{"compound": "the reaction SiH3Cl* → SiH3* + Cl* on Co/Si-terminated CoSi(100) precovered with 1.3 iPr-amd per nm²", "system": "1.56 nm² cell, iPr-amd: N,N'-diisopropylacetamidinate", "method": "RPBE//rev-vdW-DF2", "remark": "the barrier may be too high, as the path starts above the reactants' lowest state", "Ea,rev (from separately adsorbed products) [eV]": 0.99, "ETS relative to the gas-phase reactant [eV]": 0.28}